Calculated properties

Ca3NbVO8 (Cm) was studied in SCAN (remark: doubtful: it includes the strain energy of another functional's geometry), where its mixing enthalpy with respect to C2/m Ca₃V₂O₈ and C2/m Ca₃Nb₂O₈ equals 15.13 meV atom⁻¹.